Simulation summary

* clean Si(001)-(2×1) surface, reaction SiHCl3(g) → SiCl3* + H* (dissociative adsorption) at neighbouring atoms of two dimers in one row (bare Si and bare Si), surface supercell of 2.36 nm²: r²SCAN+rVV10 (remark: the path was followed in a higher electronic state) ZPE correction to the reaction energy, separated reactants → product 0.02 eV